First-principles data

Q: What does rev-vdW-DF2//r2SCAN+rVV10 give for the reaction O-H* + MoOCl4 → O-MoOCl3* + HCl at a full inhibitor layer of ethanol (bound by EtOH + OH* → C2H5O* + H2O; 5.4 per nm²) on amorphous Al2O3 with 7.2 OH per nm² (1.11 nm² cell) (remark: not checked against measurements; an unconfirmed saddle; one patch of a glass that a learned potential made; the slab has a lower form)?
A: The ΔETS (vs. separated reactants) is 0.19 eV, the activation barrier from the adsorbed state is 0.68 eV and the ΔETS = ETS(with inhibitor) − ETS(without inhibitor), best site on each surface is 1.18 eV.

Task: estimate the r2SCAN+rVV10 result for the reaction O-H* + Ru(acac)3 → O-Ru(acac)2* + Hacac (Ru(acac)3 = tris(acetylacetonato)ruthenium) at a full inhibitor layer of bis(dimethylamino)dimethylsilane (bound by SiMe2(NMe2)2 + H* → SiC4H12N* + C2H7N; 2.1 per nm²), less one molecule per cell, on a-SiO2 (4.1 OH/nm²) (lateral cell area: 1.45 nm²) (remark: not checked against measurements; one patch of a glass that a learned potential made; the reference layer relaxed to a lower form; the slab has a lower form).
Answer: ΔETS (vs. separated reactants) 0.12 eV, activation barrier from the adsorbed state 1.33 eV, reaction energy with the products still adsorbed, referenced to the separated reactants -0.45 eV and reaction energy including product desorption, relative to the separated reactants 0.73 eV

Q: What does rev-vdW-DF2//r2SCAN+rVV10 give for the reaction [C5H14NSi]* + Mo(MeCp)(CO)2(NO) → MeCp* + [C5H14NSi]Mo(CO)2(NO)* (Mo(MeCp)(CO)2(NO) = dicarbonyl(methylcyclopentadienyl)(nitrosyl)molybdenum) at a full inhibitor layer of (dimethylamino)trimethylsilane (bound by SiMe3(NMe2) → SiC5H14N* + ½ H2; 2.0 per nm²) on bare W(110) (1.48 nm² cell) (remark: not checked against measurements; from a constrained structure, not a true saddle)?
A: The ΔETS (vs. separated reactants) is 2.95 eV and the activation barrier from the adsorbed state is 3.46 eV.

Task: estimate the r2SCAN+rVV10 result for the reaction [C5H7O2]* + Mo(CO)6 → [C5H7O2]Mo(CO)5* + CO at a full inhibitor layer of acetylacetone (enol) (bound by Hacac + NH2* → C5H7O2* + NH3; 3.4 per nm²) on NH2/NH-terminated amorphous Si3N4 (4.3 NH2/nm², 4.3 NH/nm²) (lateral cell area: 1.16 nm²) (remark: not checked against measurements; its edge-sharing tetrahedra may be unusually reactive; one patch of a glass that a learned potential made; the slab has a lower form).
Answer: ΔETS (vs. separated reactants) 0.65 eV, activation barrier from the adsorbed state 1.16 eV, reaction energy with the products still adsorbed, referenced to the separated reactants 0.30 eV and reaction energy including product desorption, relative to the separated reactants 0.29 eV

Q: What does rev-vdW-DF2//r2SCAN+rVV10 give for the reaction O-H* + HfCl4 → O-HfCl3* + HCl (first ligand exchange) on hydroxylated m-ZrO2(-111), OH_br density = 4.5 nm⁻² (br = bridging) (1.33 nm² slab cell) (remark: r2SCAN+rVV10 missed its lab check on barriers)?
A: The relative energy of the transition state (zero = separated reactants) is -1.84 eV, the Eb,rev from an intermediate state is 0.92 eV and the maximum uphill energy along the full pathway through desorption, from any state to any later one is 1.15 eV.

Q: What does r2SCAN+rVV10 give for the reaction Si-O + NH3 → Si-NH2 + H-O of one molecule with one Si-O bond in amorphous organosilicate dielectric (SiCOH) averaging 0.67 methyl groups per silicon atom (simulated as Si27C18O45H54) (lowest value found among bonds of this type) (remark: barely checked against measurements; the glass is a bond-switching model; probably about 0.2 eV too low, to judge by coupled cluster on molecules)?
A: The TS energy (relative to the isolated molecule and bare glass) is 0.93 eV.

Q: What does rev-vdW-DF2//r2SCAN+rVV10 give for the reaction C2H3O2* + NH3 → AcOH + NH2* at a full inhibitor layer of acetic acid (bound by AcOH → C2H3O2* + ½ H2; 6.7 per nm²) on bare (111) face of copper (lateral cell area: 1.48 nm²) (remark: r2SCAN+rVV10 missed its lab check on layers' densities and losses; other bonds change too)?
A: The ΔETS (vs. separated reactants) is 0.39 eV, the reaction energy with the products still adsorbed, referenced to the separated reactants is 0.39 eV, the reaction energy including product desorption, relative to the separated reactants is 0.78 eV and the desorption energy of the gaseous by-product is 0.39 eV.

Task: estimate the optB88-vdW//r2SCAN+rVV10 result for the reaction O-H* + HfCp(NMe2)3 → O-Hf(C5H5)(NMe2)2* + HNMe2 (HfCp(NMe2)3 = (cyclopentadienyl)tris(dimethylamido)hafnium) at a full inhibitor layer of isopropanol (bound by iPrOH + OH* → C3H7O* + H2O; 5.0 per nm²), less one molecule per cell, on a-HfO2 (6.7 OH/nm²) (lateral cell area: 1.19 nm²) (remark: not checked against measurements; from a constrained structure, not a true saddle; one patch of a glass that a learned potential made).
Answer: ΔETS (vs. separated reactants) 3.37 eV, activation barrier from the adsorbed state 4.32 eV and ΔETS = ETS(with inhibitor) − ETS(without inhibitor), best site on each surface 5.11 eV

Q: What does HSE06-D3(BJ)//r2SCAN+rVV10 give for the reaction aniline → NHPh* + H* (by N-H scission) on hydroxyl-covered wurtzite ZnO(0001) (bridging OH coverage 5.6 nm⁻²) (lateral cell area: 1.08 nm²) (remark: r2SCAN+rVV10 missed its lab check on barriers; the polar slab has an unscreened field)?
A: The ΔETS (vs. separated reactants) is -1.33 eV.

Task: estimate the optB88-vdW//r2SCAN+rVV10 result for the reaction Mo(NtBu)2(NMe2)2 → Mo(NtBu)2(NMe2)* + NMe2* (Mo(NtBu)2(NMe2)2 = bis(tert-butylimido)bis(dimethylamido)molybdenum) at a full inhibitor layer of bis(dimethylamino)dimethylsilane (bound by SiMe2(NMe2)2 → SiC4H12N* + C2H6N*; 1.1 per nm²), less one molecule per cell, on bare TiN(100) (1.78 nm² cell) (remark: not checked against measurements; an unconfirmed saddle).
Answer: ΔETS (vs. separated reactants) -1.78 eV, activation barrier from the adsorbed state 1.61 eV and ΔETS = ETS(with inhibitor) − ETS(without inhibitor), best site on each surface 0.84 eV

Q: What does r2SCAN+rVV10 give for the reaction Ru(tmm)(CO)3 → Ru(tmm)(CO)2* + CO (Ru(tmm)(CO)3 = tricarbonyl(trimethylenemethane)ruthenium) at a full inhibitor layer of butanethiol (bound by BuSH + OH* → C4H9S* + H2O; 2.7 per nm²) on a-TiO2 (4.1 OH/nm²) (lateral cell area: 1.46 nm²) (remark: not checked against measurements; one patch of a glass that a learned potential made)?
A: The ΔETS (vs. separated reactants) is 1.26 eV, the activation barrier from the adsorbed state is 2.02 eV, the ΔETS = ETS(with inhibitor) − ETS(without inhibitor), best site on each surface is 0.28 eV, the reaction energy with the products still adsorbed, referenced to the separated reactants is 1.01 eV and the reaction energy including product desorption, relative to the separated reactants is 1.02 eV.

Q: What does optB88-vdW//r2SCAN+rVV10 give for the reaction [CH2O]* + HfCl4 → Cl* + [CH2O]HfCl3* at a full inhibitor layer of trimethoxy(propyl)silane (bound by Si(nPr)(OMe)3 → SiC5H13O2* + CH2O* + ½ H2; 2.0 per nm²) on bare Mo(110) (1.54 nm² cell) (remark: not checked against measurements)?
A: The ΔETS (vs. separated reactants) is 0.25 eV, the activation barrier from the adsorbed state is 0.88 eV and the reaction energy with the products still adsorbed, referenced to the separated reactants is -0.81 eV.

Task: estimate the optB88-vdW//r2SCAN+rVV10 result for the reaction Ru(EtCp)2 → C14H17Ru* + H* (by C-H scission; Ru(EtCp)2 = bis(ethylcyclopentadienyl)ruthenium) at a full inhibitor layer of chlorotrimethylsilane (bound by SiMe3Cl → SiC3H8Cl* + ½ H2; 1.9 per nm²) on bare (0001) face of ruthenium (lateral cell area: 1.57 nm²) (remark: not checked against measurements; an unconfirmed saddle; other bonds change too; the inhibitors move aside, over an unknown barrier).
Answer: ΔETS (vs. separated reactants) -1.44 eV and ΔETS = ETS(with inhibitor) − ETS(without inhibitor), best site on each surface 0.23 eV

Task: estimate the r2SCAN+rVV10 result for the reaction In-O + H2O → In-OH + H-O of one molecule with one In-O bond in amorphous In2O3 (at one 2.07 Å bond picked for a low transition state and for a low product, with the attacked In bonded to 5 O, and the leaving O to 3 In at angles of 90° and 143° to the bond) (remark: barely checked against measurements; a learned potential made the glass; other bonds change too; probably about 0.2 eV too low, to judge by coupled cluster on molecules; the search is unsure in glasses with a metal; the attacked bond doesn't fully break; a higher saddle may lie on the way).
Answer: TS energy (relative to the isolated molecule and bare glass) 0.23 eV

Q: What does r2SCAN+rVV10 give for the reaction Si-N + H2O → Si-OH + H-N of one molecule with one Si-N bond in Si2N2O (amorphous) (scission of a representative 1.75 Å bond, with 4 N around the attacked silicon and 3 Si around the leaving nitrogen, whose other bonds lie 109° and 121° from it) (remark: barely checked against measurements; a learned potential made the glass; probably about 0.2 eV too low, to judge by coupled cluster on molecules; the attacked bond doesn't fully break)?
A: The TS energy (relative to the isolated molecule and bare glass) is 2.06 eV and the energy barrier relative to the most stable pre-reaction complex at the bond is 2.44 eV.

Q: What does r2SCAN+rVV10 give for the reaction Si-N + NH3 → Si-NH2 + H-N of one molecule with one Si-N bond in a-SiCN:H with 21 at.% H (modeled as Si46N32C26H28) (lowest value found among bonds of this type) (remark: barely checked against measurements; the glass is a bond-switching model; this glass's gap and easiest reactions may be those of defects; probably about 0.2 eV too low, to judge by coupled cluster on molecules; the molecule may have easier ways to react)?
A: The TS energy (relative to the isolated molecule and bare glass) is -0.08 eV.